DFT results

With r²SCAN+rVV10+SOC, we obtain for the (11-20) surface of BaCaS2 in P63/mmc (10.4 Å film) a surface energy of 0.86 J/m².
Calculations on AlZnSrBa in R3m, no. 160 with PBEsol yield a calculated band gap of 0.00 eV.
Calculations on a film, in (101̄0) orientation, of GaPt₂Y (film thickness ~11 Å, plane indexed on the ordered lattice, Pd replacing the outermost Pt atoms) with HSE06 yield a calculated band gap of 0.00 eV.
Calculations on the Sᵢ⁰ defect in Sc₃SiS₂ in Immm, no. 71 (pure-element reservoirs, 30-atom supercell) with WC (remark: doubtful: it includes the strain energy of another functional's geometry) yield a defect formation energy of 0.89 eV.